Calculated properties

Calculations on the (110) surface of tetragonal ordered Ta$_{2}$W$_{0.5}$Mo$_{0.5}$ (#123) (9.1 Å slab) with r2SCAN meta-GGA yield a surface energy per unit area of 2.76 J m⁻².
With r2SCAN+SOC, we obtain for the (11$\bar{2}$0) surface of hexagonal BaPdP (#194) (8.3 Å slab) a surface energy per unit area of 0.89 J m⁻².
With HSE06 hybrid DFT, we obtain for the (11$\bar{2}$0) surface of rhombohedral NiCu$_{3}$Al$_{3}$ (#160) (5.4 Å slab) (remark: doubtful: it includes the strain energy of another functional's geometry) a surface energy per unit area of 1.41 J m⁻².
Calculations on the (110) surface of cubic LaScGa$_{2}$ (#225) (12.5 Å slab) with HISS (remark: doubtful: it includes the strain energy of another functional's geometry) yield a surface energy per unit area of 1.00 J m⁻².
With r2SCAN+D3(BJ), we obtain for the (100) surface of tetragonal YScSi (#139) (4.2 Å slab) a surface energy per unit area of 1.43 J m⁻².
With r2SCAN+rVV10, we obtain for the (100) surface of tetragonal Sc$_{2}$CoSi$_{2}$ (#127) (6.1 Å slab) a surface energy per unit area of 2.00 J m⁻².
Calculations on the (010) surface of orthorhombic MgHg$_{2}$SSe$_{2}$ (#36) (3.6 Å slab) with r2SCAN meta-GGA yield a surface energy per unit area of 0.26 J m⁻².
With SG4, we obtain for the (100) surface of CuSn2 (Pnma) (8.0 Å film) (remark: doubtful: it includes the strain energy of another functional's geometry) a surface energy per unit area of 0.77 J m⁻².
With BEEF-vdW, we obtain for the (11$\bar{2}$0) surface of trigonal CrMoCN (#156) (7.0 Å slab) (remark: doubtful: it includes the strain energy of another functional's geometry) a surface energy per unit area of 2.85 J m⁻².
With DFT (PBEsol), we obtain for the (110) surface of tetragonal YSc$_{2}$Ni$_{3}$ (#123) (4.5 Å slab) a surface energy per unit area of 1.23 J m⁻².
With HISS, we obtain for the (10$\bar{1}$1) surface of AlB2-type yttrium disilicide (10.4 Å slab) (remark: doubtful: it includes the strain energy of another functional's geometry) a surface energy per unit area of 0.56 J m⁻².
Calculations on the (11-20) surface of Y2PTe (P63/mmc) (4.1 Å film) with DFT-LDA (remark: doubtful: it includes the strain energy of another functional's geometry) yield a surface energy per unit area of 1.09 J m⁻².
Calculations on the (101) surface of Pd2Ge (I4/mmm) (13.3 Å film) with DFT (PBEsol) yield a surface energy per unit area of 1.04 J m⁻².
With mBEEF, we obtain for the (10-10) surface of CsKNa2Te2 (P-3m1) (4.6 Å film) (remark: doubtful: it includes the strain energy of another functional's geometry) a surface energy per unit area of 0.46 J m⁻².
Calculations on the (100) surface of tetragonal HfPt$_{8}$ (#139) (16.8 Å slab) with DFT (PBEsol) yield a surface energy per unit area of 2.46 J m⁻².
Calculations on the (100) surface of tetragonal SrRh$_{2}$Sn$_{2}$ (#129) (9.0 Å slab) with optB88-vdW (remark: doubtful: it includes the strain energy of another functional's geometry) yield a surface energy per unit area of 0.92 J m⁻².
Calculations on the (110) surface of ThRhSb (F-43m) (9.4 Å film) with MACE-MPA-0 (machine-learned potential) yield a surface energy per unit area of 1.08 J m⁻².
Calculations on the (100) surface of HfNb2VC4 (I4/mmm) (6.6 Å film) with HSE06 hybrid DFT (remark: doubtful: it includes the strain energy of another functional's geometry) yield a surface energy per unit area of 1.43 J m⁻².
Calculations on the (100) surface of tetragonal ZrAu$_{2}$Al$_{2}$ (#129) (6.1 Å slab) with r2SCAN meta-GGA yield a surface energy per unit area of 1.48 J m⁻².
With vdW-DF3-opt1, we obtain for the (11$\bar{2}$0) surface of hexagonal La$_{2}$Cu$_{2}$GeSn (#187) (8.8 Å slab) (remark: doubtful: it includes the strain energy of another functional's geometry) a surface energy per unit area of 1.31 J m⁻².
With DFT (PBEsol), we obtain for the (100) surface of tetragonal Hf$_{2}$IrCo$_{2}$ (#127) (9.9 Å slab) a surface energy per unit area of 2.52 J m⁻².
With HSE06 hybrid DFT, we obtain for the (010) surface of monoclinic RaS$_{2}$ (#15) (4.8 Å slab) (remark: doubtful: it includes the strain energy of another functional's geometry) a surface energy per unit area of 0.40 J m⁻².
With r2SCAN meta-GGA, we obtain for the (11$\bar{2}$0) surface of trigonal GaAl$_{3}$P$_{2}$As$_{2}$ (#156) (5.9 Å slab) a surface energy per unit area of 0.87 J m⁻².
With vdW-DF-cx, we obtain for the (110) surface of tetragonal Hf$_{2}$FePtSb$_{2}$ (#122) (10.9 Å slab) (remark: doubtful: it includes the strain energy of another functional's geometry) a surface energy per unit area of 1.98 J m⁻².
Calculations on the (100) surface of tetragonal MgNiP (#129) (7.5 Å slab) with SCAN+rVV10 (remark: doubtful: it includes the strain energy of another functional's geometry) yield a surface energy per unit area of 1.29 J m⁻².
Calculations on the (001) surface of orthorhombic YbAu$_{3}$ (#59) (5.2 Å slab) with DFT (PBEsol) (remark: doubtful: the cells may differ in a second way, such as a distortion that only some of them made, so their differences needn't come from the stated change) yield a surface energy per unit area of 0.85 J m⁻².
With BLYP, we obtain for the (010) surface of triclinic AuGaTe$_{3}$ (#2) (6.4 Å slab) (remark: doubtful: it includes the strain energy of another functional's geometry) a surface energy per unit area of -0.01 J m⁻².
With DFT-LDA, we obtain for the (010) surface of monoclinic ZrTiMo$_{2}$C$_{4}$ (#12) (6.2 Å slab) (remark: doubtful: it includes the strain energy of another functional's geometry) a surface energy per unit area of 3.28 J m⁻².
With r2SCAN meta-GGA, we obtain for the (001) surface of orthorhombic KCuS (#62) (12.4 Å slab) a surface energy per unit area of 0.38 J m⁻².
With r2SCAN meta-GGA, we obtain for the (11$\bar{2}$0) surface of rhombohedral BaCuZn$_{2}$ (#160) (4.3 Å slab) a surface energy per unit area of 0.77 J m⁻².
Calculations on the (010) surface of orthorhombic BaSnS$_{3}$ (#62) (5.9 Å slab) with r2SCAN+D3(BJ) yield a surface energy per unit area of 0.61 J m⁻².
Calculations on the (100) surface of tetragonal PdCu$_{8}$ (#139) (11.5 Å slab) with HSE06 hybrid DFT (remark: doubtful: it includes the strain energy of another functional's geometry) yield a surface energy per unit area of 1.51 J m⁻².